r2SCAN meta-GGA run on amorphous ternary oxide containing indium and gallium in a mole ratio of 1 to 2, 18 O atoms (those within 4 Å of the defect) at an O vacancy with one H 2.3 Å away (charge -1; as H on metal; the missing O was bonded to 1 In and 3 Ga; the metals nearest to the vacant site are Ga at 1.6 Å, Ga at 1.7 Å, Ga at 2.3 Å, In at 2.7 Å and Ga at 3.3 Å) (remark: not checked against measurements; a learned potential made the glass; metals trap two of the electrons, and in HSE06 such forms are almost never as stable as charge +1; without the cell's charged background, about 0.2 eV higher per unit of positive charge) finished: mean O 1s ΔBE (initial state, same atoms, defective minus defect-free) = -0.13 eV
r2SCAN meta-GGA run on a-InGaZnO4 cooled at a rate of 3 × 10¹² K/s, 10 non-hydroxyl O atoms (those within 4 Å of the defect) at interstitial H (charge -1; as a hydroxyl; nearest metals Zn at 2.5 Å, In at 2.5 Å, Zn at 2.5 Å, In at 2.6 Å and Zn at 2.6 Å) (remark: not checked against measurements; a learned potential made the glass; it may ionize in a larger cell; metals trap two of the electrons, and in HSE06 such forms are almost never as stable as charge +1; includes a lasting rearrangement of the glass; without the cell's charged background, about 0.2 eV higher per unit of positive charge) finished: mean O 1s ΔBE (initial state, same atoms, defective minus defect-free) = -0.27 eV
r2SCAN meta-GGA run on amorphous ternary oxide containing indium and gallium in a mole ratio of 2 to 1, 11 O atoms (those within 4 Å of the defect) at an O vacancy (charge 0; the missing O was bonded to 2 In and 2 Ga; nearest metals Ga at 1.6 Å, Ga at 1.7 Å, In at 2.6 Å, In at 2.8 Å and Ga at 3.4 Å) (remark: not checked against measurements; a learned potential made the glass; includes a lasting rearrangement of the glass) finished: mean O 1s ΔBE (initial state, same atoms, defective minus defect-free) = 0.01 eV